Simulation summary

- (20-1)-oriented Fe7 Ni3 surface [C2/m]: DFT (r2SCAN) electron work function 4.41 eV
- Zr3B4 [Immm], (001) surface: DFT (r2SCAN) electron work function 3.73 eV